First-principles data

tetragonal IrBa2O4(100) (I4/mmm), 6.0 Å slab / r²SCAN / E_vac − EF: 3.18 eV
La2YRh4Sb3 (P-4m2), neutral Rh interstitial, 30-atom cell, from the pure elements / HSE (remark: doubtful: it includes the strain energy of another functional's geometry) / energy of formation: -0.81 eV